Computed values

PBEsol (partly with r²SCAN force constants) + T-matrix and Boltzmann transport predicts that As on C's site in 3C-SiC (space group F-43m) (charge +1, no free-carrier scattering, 1e20 defects/cm³) (remark: the same calculation in r2SCAN missed its lab check on dopants that give free carriers) has a mean phonon-defect scattering rate from the mass change alone (2 THz) of 0.45 ns⁻¹, a mean phonon-defect scattering rate from the mass change alone (3 THz) of 3.1 ns⁻¹, a mean phonon-defect scattering rate from the mass change alone (4 THz) of 16 ns⁻¹, a mean phonon-defect scattering rate from the mass change alone (6 THz) of 230 ns⁻¹, a mean phonon-defect scattering rate from the mass change alone (8 THz) of 91 ns⁻¹ and a mean phonon-defect scattering rate from the mass change alone (12 THz) of 67 ns⁻¹.

HSE06 (partly with r²SCAN force constants) + T-matrix and Boltzmann transport gives a Be-for-Si substitution (BeSi) in zinc-blende GeSi (space group F-43m) (ordered structure, -2 charge state, defect concentration 1×10²⁰ cm⁻³, electron-phonon scattering neglected) (remark: the same calculation in r2SCAN missed its lab check on dopants that give free carriers; the change in the bonds probably reaches beyond the atoms calculated; the real, disordered material conducts heat much less well) a mean phonon-defect scattering rate from the mass change alone (0.5 THz) of 0.00064 ns⁻¹, a mean phonon-defect scattering rate from the mass change alone (1 THz) of 0.011 ns⁻¹, a mean phonon-defect scattering rate from the mass change alone (1.5 THz) of 0.057 ns⁻¹, a mean phonon-defect scattering rate from the mass change alone (2 THz) of 0.21 ns⁻¹, a mean phonon-defect scattering rate from the mass change alone (3 THz) of 2.4 ns⁻¹ and a mean phonon-defect scattering rate from the mass change alone (4 THz) of 4.2 ns⁻¹.

r²SCAN + T-matrix and Boltzmann transport gives an As-for-O substitution (AsO) in cubic indium(III) oxide (q = +1, As relaxed off-site, no electron–phonon scattering, defect density 1e20 cm⁻³) (remark: this method missed its lab check on dopants that give free carriers) a mean phonon-defect scattering rate from the mass change alone (0.5 THz) of 0.0041 ns⁻¹, a mean phonon-defect scattering rate from the mass change alone (1 THz) of 0.067 ns⁻¹, a mean phonon-defect scattering rate from the mass change alone (1.5 THz) of 0.37 ns⁻¹, a mean phonon-defect scattering rate from the mass change alone (2 THz) of 1.4 ns⁻¹, a mean phonon-defect scattering rate from the mass change alone (3 THz) of 5.3 ns⁻¹ and a mean phonon-defect scattering rate from the mass change alone (4 THz) of 8.6 ns⁻¹.

r²SCAN + T-matrix and Boltzmann transport predicts that a Sn-for-Mg substitution (SnMg) in magnesia (space group Fm-3m) ([defect] = 1×10²⁰ cm⁻³, q = +2, ignoring scattering from mobile carriers) (remark: this method missed its lab check on dopants that give free carriers) has a mean phonon-defect scattering rate from the mass change alone (2 THz) of 2.2 ns⁻¹, a mean phonon-defect scattering rate from the mass change alone (3 THz) of 28 ns⁻¹, a mean phonon-defect scattering rate from the mass change alone (4 THz) of 370 ns⁻¹, a mean phonon-defect scattering rate from the mass change alone (6 THz) of 70 ns⁻¹, a mean phonon-defect scattering rate from the mass change alone (8 THz) of 29 ns⁻¹ and a mean phonon-defect scattering rate from the mass change alone (12 THz) of 21 ns⁻¹.